Calculations on a (001) film of TiMoAl4 (about 12 Å thick ({001} on the underlying tetragonal axes), with Cu for the outermost Ti) with hybrid DFT (HSE06) yield a work function of 4.63 eV.
Calculations on the Ti₅Sn(100) surface (space group Cmmm) (slab thickness = 4.0 Å) with DFT (PBEsol) yield a work function of 3.87 eV.
With DFT (r2SCAN), we obtain for the BaSr₂Au₆(101̄0) surface (space group P6/mmm) (slab thickness = 14.2 Å) a work function of 3.49 eV.
With BEEF-vdW, we obtain for Sb_Te (next to 2 Nb and 1 V) in a sheet of Nb₃VTe₈ (4.17% Sb substitution) (remark: not the ground state) a work function of 4.95 eV.